{"formula": "VZr2B4", "sg": "Immm, orthorhombic", "case": "(001) in-plane biaxial strain of +2.4%", "xc": "TM", "electronic density of states near the Fermi level (within about 0.2 eV) [states/eV per atom]": 0.497, "strain energy per atom [meV atom⁻¹]": 15.32, "average of the two in-plane principal stresses (tension taken as positive) [GPa]": 9.302}
{"formula": "WAl2Cu", "sg": "P4/mmm", "case": "on the lattice of WPt2Cu", "xc": "PBEsol", "electronic density of states near the Fermi level (within about 0.2 eV) [states/eV per atom]": 0.532}